Simulation summary

Q: What does PET-OMat-S (machine-learned potential) give for an antimony dopant on a tin site (Sb_Sn) in SnMg2SiN4 [I-4, no. 82] (substitution level 1/4)?
A: The substitution energy is 1.15 eV.

Q: What does GFN1-xTB (tight binding) give for Si3Ge [C2]?
A: The computed band gap is 0.72 eV.

Experiment gives bulk Al2O3 (α, R-3c) a band gap of 8.8 eV (direct).
Q: What does HSE06@PBE give for a (100)-oriented θ-Al2O3 surface [C2/m, no. 12] (slab thickness = 22.9 Å)?
A: The computed smallest direct gap is 6.434 eV.

Experiment gives La2Ti2O7 (monoclinic perovskite, P21) a band gap of 3.8 eV.
Task: estimate the PBE result for La2Ti2O7 [Cmc21].
Answer: computed widest gap near the Fermi level 3.014 eV and computed gap between filled and empty levels 3.014 eV